{"compound": "low-density a-InGaZnO₄ model with ρ = 4.75 g·cm⁻³", "system": "In atom (neighbours O at 2.04, 2.08, 2.19 and 2.28 Å; nearest metal Ga at 2.83 Å; 1.82 Å from the defect) with the most spin in its sphere at an O vacancy (charge +1; the missing O was bonded to 2 In and 1 Ga; nearest metals In at 1.8 Å, Ga at 2.0 Å, Zn at 3.0 Å, In at 3.1 Å and Ga at 3.4 Å)", "method": "HSE06 on r2SCAN geometries", "remark": "a learned potential made the glass; this form is never the stable one in HSE06", "s-like net spin within the atom's PAW radius [electrons]": 0.072, "on-site p spin magnetisation within the PAW radius [electrons]": 0.077, "d-projected spin population within the atomic PAW sphere [electrons]": 0.014}
{"compound": "amorphous SiO2 with 4.1 OH per nm²", "system": "reaction O-H* + Mo(PhEt)2 → O-Mo(PhEt)(PhEt·H)* (Mo(PhEt)2 = bis(ethylbenzene)molybdenum) at a full inhibitor layer of trimethoxy(propyl)silane (bound by Si(nPr)(OMe)3 + H* → SiC5H13O2* + CH4O; 2.8 per nm²), 1.45 nm² cell, gas at 10 Pa", "method": "transition-state theory on rev-vdW-DF2//r2SCAN+rVV10", "remark": "not checked against measurements; an unconfirmed saddle; one patch of a glass that a learned potential made; the slab has a lower form; with estimated vibrations", "log10 of the first-order rate constant for reaction of the adsorbed species, in s⁻¹, at 250 °C": -27.8}
{"compound": "decomposition of adsorbed CH₂CH(C)C(CCH)CHC to adsorbed CH₂CHC(CCH)CHC and adsorbed atomic carbon on the Ru(10-15) surface", "method": "rev-vdW-DF2", "remark": "this method missed its lab check", "ETS − EIS, with the adsorbed reactant as initial state [eV]": 0.55}
{"compound": "HfO₂", "space_group": "#14", "system": "baddeleyite type, a < b < c, β = 100°, shear plane (101), shear direction [010], all other σij = 0", "method": "RPBE", "shear stress based on instantaneous area at a shear strain γ of 1.4% [GPa]": 1.14, "shear stress based on instantaneous area at a shear strain γ of 3.5% [GPa]": 2.82, "shear stress based on instantaneous area at a shear strain γ of 7% [GPa]": 5.37, "shear stress based on instantaneous area at a shear strain γ of 10.5% [GPa]": 7.32, "shear stress based on instantaneous area at a shear strain γ of 12.2% [GPa]": 7.97, "shear stress based on instantaneous area at a shear strain γ of 13.3% [GPa]": 8.03}
{"compound": "reaction MoCp(CO)2(NO)* → MoCp(CO)(NO)* + CO* on Mo(110)", "method": "optB88-vdW//rev-vdW-DF2", "remark": "the same calculation in rev-vdW-DF2 missed its lab check; it probably has a faster way to split", "ETS − EIS, with the adsorbed reactant as initial state [eV]": 0.53, "transition-state energy relative to the gas-phase reactant [eV]": -5.42}
{"compound": "bare W(110)", "system": "reaction AlMe3 → AlMe2* + Me* (AlMe3 = trimethylaluminium) at a full inhibitor layer of bis(dimethylamino)dimethylsilane (bound by SiMe2(NMe2)2 → SiC4H12N* + C2H6N*; 1.3 per nm²), less one molecule per cell,, 1.48 nm² cell", "method": "rev-vdW-DF2//r2SCAN+rVV10", "remark": "not checked against measurements", "reaction energy to the adsorbed products, relative to the separated reactants [eV]": -2.10}
{"compound": "HfO2/SiO2 on Si(110)", "system": "O atom (bonded to 2 Si at 1.63 Å with an angle of 135°; 1.6 Å into the amorphous SiO2 from the Si/SiO2 interface at the channel's upper face) in a stack", "method": "PBEsol ΔSCF on HSE06 geometries", "remark": "atoms' shifts narrowly missed their lab check; one small model of the interface", "ΔBE(O 1s) vs. the interior mean of the a-SiO₂ on the channel's top surface [eV]": -0.53, "O 1s core-level shift in the initial-state approximation, relative to the average for atoms inside the amorphous SiO₂ covering the top face of the channel [eV]": -0.30, "final-state contribution to the O 1s core-level shift relative to the mean line inside the amorphous SiO₂ on the upper face of the channel [eV]": -0.23}
{"compound": "amorphous Al₂O₃ with 7.2 OH groups/nm²", "system": "surface O atom (bonded to H and 2 Al; donating an H bond to Br; 2.4 Å below the adsorbate-free surface's top heavy atom) beside reacted HBr (split into Br (with no bond to the surface) and H (on O)), coverage 0.90 × 10¹⁴ cm⁻²", "method": "PBEsol ΔSCF on r2SCAN+rVV10 geometries", "remark": "its lab check passed, but had no case like this; one small patch, and a learned potential made the glass; the surface is metastable, as it has a lower form; other products may be lower", "EB(O 1s) (adsorbate-free surface E_vac = 0, calibrated to one experimental line) [eV]": 537.97, "O 1s CLS relative to the substrate component [eV]": 1.93}
{"compound": "Si", "system": "lattice vacancy, M_tot = 1 μ_B at q = -1, M_tot = 0 μ_B at q = -2", "method": "DD-r2SCAN", "remark": "the spin is unsure; a lower electronic state was found; such values missed their lab check", "Franck–Condon shift dFC in charge state -1, from the geometry of charge state -2 [eV]": 0.21, "Franck–Condon shift dFC in charge state -2, from the geometry of charge state -1 [eV]": 0.40}
{"compound": "β-Si₃N₄(0001) termination carrying 6.0 NH₂ + 6.0 NH per nm²", "system": "Si atom (bonded to 3 Cl and Si, and to N of the surface) of intact adsorbed Si2Cl6, coverage 0.67 × 10¹⁴ cm⁻²", "method": "PBEsol ΔSCF on r2SCAN+rVV10 geometries", "remark": "not checked against measurements", "Si 2p3/2 binding energy shift relative to Si bonded to 3 Cl and Si in gas-phase Si₂Cl₆ [eV]": -2.62}
{"compound": "reaction Mo(N(CH3)2)2(NH)* → Mo(N(CH3)2)2* + NH* on Mo/N-terminated β-Mo2N(001)", "method": "harmonic transition-state theory on optB88-vdW//rev-vdW-DF2", "remark": "the same calculation in rev-vdW-DF2 missed its lab check on barriers", "decadic logarithm of the forward rate coefficient in s⁻¹ at 200 °C": 2.0, "decadic logarithm of the forward rate coefficient in s⁻¹ at 300 °C": 4.1, "decadic logarithm of the forward rate coefficient in s⁻¹ at 400 °C": 5.5, "log10(k_rev/s⁻¹) at 300 °C, per site at unit coverages": 1.4}